Simulation summary

Task: estimate the GGA-PBE result for tantalum indium selenide (TaInSe$_2$) (P$\bar{6}$m2, no. 187).
Answer: density 7.675 g/cm3, average nearest-neighbor distance 2.721 Å, a-axis lattice constant 3.456 Å, unit cell dimension c 9.493 Å and avg. NN distance at the Se site (3 neighbors) 2.603 Å

Q: What does GGA-PBE give for defect chalcopyrite CdIn2Se4 (I-4)?
A: The density is 5.134 g/cm3, the average nearest-neighbor distance is 2.647 Å, the a-axis lattice constant is 6.007 Å, the unit cell dimension c is 11.80 Å and the avg. NN distance at the Cd site (4 neighbors) is 2.696 Å.
Experiment gives it a density of 5.54 g/cm³ (β) and a = 5.81, c = 11.62 Å (β).

Task: estimate the GGA-PBE result for LiZnF3 (Cmcm).
Answer: density 3.984 g/cm3, average nearest-neighbor distance 2.016 Å, a-axis lattice constant 2.969 Å, lattice parameter b 9.677 Å, unit cell dimension c 7.504 Å and avg. NN distance at the Zn site (6 neighbors) 2.069 Å

Q: What does GGA-PBE give for ReSTe (F$\bar{4}$3m, no. 216) ((001) plane strained biaxially by +1.5%)?
A: The density is 8.561 g/cm3, the average nearest-neighbor distance is 2.507 Å, the minimum distance from Te to its nearest neighbors is 2.829 Å, the longest Te–X distance (X = first-shell neighbor) is 2.852 Å and the out-of-plane strain ε$_⊥$ for the (001) orientation is -1.305 %.

Task: estimate the GGA-PBEsol result for AlBSb$_2$ (R3m, no. 160).
Answer: density 4.981 g/cm3, average nearest-neighbor distance 2.386 Å, a-axis lattice constant 4.001 Å, unit cell dimension c 20.30 Å and avg. NN distance at the B site (4 neighbors) 2.379 Å

Q: What does rVV10 give for Mn2AsBr (P3m1)?
A: The density is 4.672 g/cm3, the average nearest-neighbor distance is 2.488 Å, the a-axis lattice constant is 4.004 Å, the unit cell dimension c is 6.775 Å and the avg. NN distance at the As site (4 neighbors) is 2.463 Å.

Q: What does GGA-PBEsol give for Br$_3$Cu$_6$N (Fm$\bar{3}$m, no. 225)?
A: The density is 6.403 g/cm3, the average nearest-neighbor distance is 2.194 Å, the a-axis lattice constant is 8.701 Å and the mean first-shell distance ⟨R⟩ for the Cu site is 1.903 Å.

Q: What does GGA-PBEsol give for face-centered tetragonal In?
A: The density is 7.385 g/cm3, the average nearest-neighbor distance is 3.231 Å, the a-axis lattice constant is 3.840 Å, the unit cell dimension c is 3.501 Å and the avg. NN distance at the In site (10 neighbors) is 3.285 Å.
As measured, it has a density of 7.29 g/cm³ (face-centred tetragonal, 293 K, X-ray diffraction) and a = 3.252, c = 4.946 Å (tetragonal, 299 K).

Task: estimate the GGA-PBE result for Sn2Si (P3m1).
Answer: density 4.780 g/cm3, average nearest-neighbor distance 2.665 Å, a-axis lattice constant 4.428 Å, unit cell dimension c 10.87 Å and avg. NN distance at the Sn site (4 neighbors) 2.739 Å

Task: estimate the GGA-PBEsol result for nickel silicide (NiSi$_2$) (Fm$\bar{3}$m, no. 225) (-1.5% uniaxial strain parallel to [001]).
Answer: density 4.881 g/cm3, average nearest-neighbor distance 2.333 Å, minimum distance from Si to its nearest neighbors 2.333 Å, longest Si–X distance (X = first-shell neighbor) 2.333 Å and average lateral strain 0.660 %
Experiment gives unstrained NiSi2 (Fm-3m) a density of 4.83 g/cm³.

Q: What does GGA-PBE give for Li₂MoO₆Ti (#146)?
A: The density is 4.065 g/cm3, the average nearest-neighbor distance is 1.870 Å, the a-axis lattice constant is 5.108 Å, the unit cell dimension c is 13.76 Å and the avg. NN distance at the Ti site (6 neighbors) is 2.017 Å.

Q: What does r²SCAN give for GeSi$_3$ (C2/m, no. 12)?
A: The density is 3.146 g/cm3, the average nearest-neighbor distance is 2.362 Å, the a-axis lattice constant is 12.87 Å, the lattice parameter b is 3.885 Å, the unit cell dimension c is 6.726 Å and the lattice angle β of the conventional cell is 100.0 °.